With r2SCAN meta-GGA, we obtain for Se at an interstitial site (Se_i) in orthorhombic TaHfN2 [Pbcm, #57] a difference in total cell magnetic moment (with minus without one interstitial Se atom) of 0.00 μ_B.